First-principles data

Zr₂MoAu (space group Fm3̄m, cubic), under biaxial strain of +3% in the (001) plane, other dimensions fixed by EAM (force field) (remark: without LO-TO splitting) => highest Γ-point phonon frequency 185 cm-1
Ti4IrAg (space group P4/mmm), at 8 GPa by PBEsol (remark: without LO-TO splitting) => highest Γ-point phonon frequency 361 cm-1
YSeI (space group Pmmn, orthorhombic) by LDA (remark: without LO-TO splitting) => highest Γ-point phonon frequency 206 cm-1
Sn₃Pb₃Si₂ (space group P3m1, trigonal) by PBEsol (remark: without LO-TO splitting) => highest Γ-point phonon frequency 401 cm-1
TaPt (space group Pmma, orthorhombic), +2% uniaxial deformation along [001], cell otherwise fixed by r²SCAN (remark: without LO-TO splitting) => highest Γ-point phonon frequency 172 cm-1
Sr₃V₂O₆ (space group I4/mmm, tetragonal) by r²SCAN (remark: without LO-TO splitting) => highest Γ-point phonon frequency 619 cm-1
HfTa₃Nb₂C₆ (space group P3m1, trigonal) by MACE-MPA-0 (machine-learned potential) (remark: without LO-TO splitting) => highest Γ-point phonon frequency 687 cm-1
RbCeS₂ (space group R3̄m, rhombohedral), +2.4% uniaxial deformation along [11̄00], cell otherwise fixed by r²SCAN (remark: without LO-TO splitting) => highest Γ-point phonon frequency 240 cm-1
GeSi₈C (space group R3m, rhombohedral), at 16 GPa by r²SCAN (remark: without LO-TO splitting) => highest Γ-point phonon frequency 797 cm-1
CdCuOS (space group P4/nmm, tetragonal), +0.75% (100) biaxial strain by SevenNet-0 (machine-learned potential) (remark: without LO-TO splitting) => highest Γ-point phonon frequency 519 cm-1
KBr2 (space group C2/m), +4.5% biaxial strain in the (100) plane, other dimensions held by PBEsol (remark: without LO-TO splitting) => highest Γ-point phonon frequency 203 cm-1
SnSTe (space group P6₃mc, hexagonal), -1% axial strain in the [11̄00] direction by rVV10 (remark: without LO-TO splitting) => highest Γ-point phonon frequency 249 cm-1
Cd2GeSiN4 (space group I-4) by PBEsol (remark: without LO-TO splitting) => highest Γ-point phonon frequency 832 cm-1
MnBeZn₂O₄ (space group I4̄2m, tetragonal), -2.4% uniaxial deformation along [110], cell otherwise fixed by r²SCAN (remark: without LO-TO splitting) => highest Γ-point phonon frequency 699 cm-1
LaZrPO₆ (space group P312, trigonal) by r²SCAN (remark: without LO-TO splitting) => highest Γ-point phonon frequency 743 cm-1
Y₂AlN₃ (space group Immm, orthorhombic), +2.4% (010) biaxial strain by r²SCAN (remark: without LO-TO splitting) => highest Γ-point phonon frequency 558 cm-1